Simulation summary

DD-PBE0 on HSE06 geometries run on elemental silicon, interstitial Ta atom (Ta_{i}), charge 0, spin 1/2, about C3v symmetry, nucleus: Si with 4 Si at 2.34 to 2.35 Å, 4.53 Å from the atom with the most spin, mean of 3 alike (remark: sensitive to the k-mesh) finished: integrated spin magnetization in the atom's Voronoi volume = 0.006 electrons